Calculated properties

PBEsol on r²SCAN geometries gives Si substituting for Ni in amorphous Ni₆₀Nb₄₀ (average over sites) (remark: not checked against measurements; a learned potential made the glass; only 2 sites gave a value; sites were chosen for an easy hop of the host's atom) a vacancy binding energy, E_b, with a neighbouring Ni vacancy (positive if attractive) of 0.04 eV and a ΔE‡ for the hop into a neighboring Ni vacancy of 0.20 eV.
PBEsol on r²SCAN geometries predicts that Au substituting for Ni in amorphous Ni₅₀Ta₅₀ (average over sites) (remark: not checked against measurements; a learned potential made the glass; only 2 sites gave a value; sites were chosen for an easy hop of the host's atom) has a vacancy binding energy, E_b, with a neighbouring Ni vacancy (positive if attractive) of 0.32 eV and a ΔE‡ for the hop into a neighboring Ni vacancy of 1.62 eV.